Sc3In3Al2N8 in P2/m (-3% uniaxial strain along [010]) was studied in r²SCAN, where its longest center-to-vertex distance in the Al coordination polyhedron equals 2.260 Å and its mean lateral strain ε_lat equals 0.772 %. RuRh in Pm-3m (on the lattice of RhAl) was studied in TPSS, where its density of states N(E) averaged over approximately EF ± 0.2 eV equals 2.057 states/eV per atom and its mean Fermi speed equals 3.135 10⁵ m/s. Within r²SCAN, Ge3Si6C in Cm (+3% uniaxial strain along [001]) is found to have a strain energy per atom of 10.68 meV atom⁻¹ and a stress along the uniaxial loading direction (positive for tension) of 6.017 GPa. Al3Mg in I4/mmm (on the lattice of VAl3) was studied in OFR2, where its density of states N(E) averaged over approximately EF ± 0.2 eV equals 0.342 states/eV per atom and its mean Fermi speed equals 12.65 10⁵ m/s. Within HSEsol, Sn2GeSi in C2 (+1.2% uniaxial strain along [100]) is found to have a computed bandgap energy of 0.3 eV. Within HSE06, In4IrPdLa2 in Amm2 (remark: without LO-TO splitting) is found to have a maximum zone-center phonon frequency (no LO-TO splitting) of 154 cm^-1. MoV in Pm-3m (1 + 1 superlattice) was studied in r²SCAN, where its electron mean free path λ (300 K) equals 11.35 nm. Within PET-OMAD-S+D3(BJ) (machine-learned potential), ordered Mg0.5Hg0.5PbAs1.5P0.5 in P1 (on the lattice of MgHgSn2As3P) is found to have a lowest optical phonon frequency at Γ (imaginary shown as negative) of 24.84 cm^-1. Zn3AuIr2 in P4/mmm was studied in HSE06, where its incompressibility equals 182 GPa. Within HSE06, TiBi2PbO6 in R3 (remark: without LO-TO splitting) is found to have a maximum zone-center phonon frequency (no LO-TO splitting) of 650 cm^-1. Within SevenNet-l3i5 (machine-learned potential), BaAgOH in P4/nmm (remark: doubtful: it relaxed to a cell whose proportions differ from the given one's by over 8%; without LO-TO splitting) is found to have a maximum zone-center phonon frequency (no LO-TO splitting) of 860 cm^-1. YLa3O in Pm-3m was studied in HSE06, where its incompressibility equals 53 GPa. Sn3GaC3N in Pm was studied in r²SCAN, where its ⟨dNN⟩ (Sn site, 4-fold coordination) equals 2.153 Å. Within r²SCAN, BaMg2SbBi in Cm is found to have a volume per atom of 33 Å³ per atom. Within PBEsol, W2B in I4/mcm (-1.5% biaxial strain in the (110) plane) is found to have a density of states N(E) averaged over approximately EF ± 0.2 eV of 0.565 states/eV per atom, a strain energy per atom of 11.13 meV atom⁻¹ and a half-trace of the in-plane stress tensor (compression negative) of -10.31 GPa. Within HSE06, Mg3BaC4N8 in R-3m is found to have a D_calc of 2.959 g/cm³, a mean distance to the closest neighbouring atom of 1.507 Å, a cell parameter a of 7.118 Å, a unit cell dimension c of 14.21 Å, an average distance from Mg to its 6 nearest neighbors of 2.287 Å and an average distance from Ba to its 6 nearest neighbors of 2.634 Å.